crystal, symmetry, system, functional, remark, result
VCr2AlB4, Pmmm, "neutral N interstitial, 32-atom cell", HSE, -, "near-Fermi-level density of states (DOS, window half-width ≈ 0.4 eV) 0.236 states/eV per atom"
MgCdZn2Se4, "Cm, No. 8", -, evGW@r2SCAN, -, calculated largest gap near EF 2.571 eV; calculated E_LUMO − E_HOMO 2.571 eV
RuIrCu2Al8, "P422, No. 89", "neutral Cu vacancy defect (next to 8 Al and 2 Ir), supercell size: 48 atoms, reference: pure elements", HSE, doubtful: it includes the strain energy of another functional's geometry, formation enthalpy 1.04 eV
InAl5N3P3, "P3m1, No. 156", "neutral N self-interstitial, supercell size: 48 atoms, reference: pure elements", r2SCAN+D3(BJ)+SOC, -, formation enthalpy -1.21 eV
Ta3VB4, "Cm, No. 8", -, PET-MAD-S 1.6 (machine-learned potential), -, ΔHf -0.87 eV/atom
antiperovskite Ni3ZnC, -, "Ga-on-Zn substitution, on 1 of 8 sublattice sites", r2SCAN+SOC, -, ΔE_sub -0.30 eV
V4AuSiC2, "P-6m2, No. 187", "neutral vanadium-on-Au antisite, 32-atom simulation cell", r2SCAN+SOC, -, "near-Fermi-level density of states (DOS, window half-width ≈ 0.4 eV) 0.669 states/eV per atom"
Li2NbVSe4, P-6m2, "(11-20) surface, 5.1 Å film", r²SCAN, doubtful: it includes the strain energy of another functional's geometry, γ_surf 0.86 J/m^2